Computed values

Task: estimate the DD-PBE0 on HSE06 geometries result for Ag on Zn's site next to N on O's site in wurtzite ZnO in P63mc (charge +1, spin 1/2, about Cs symmetry, nucleus: Ag with 1 N at 2.12 Å, 2 O at 2.32 to 2.33 Å and 1 Zn at 2.71 Å, part of the defect, 2.12 Å from the atom with the most spin) (remark: transition-metal guests' couplings missed their lab check; this charge is never the stable one; the ground state is unsure; the orbital term is left out, and may be large).
Answer: (A_∥ − A_iso)/2 for ¹⁰⁷Ag 11.9 MHz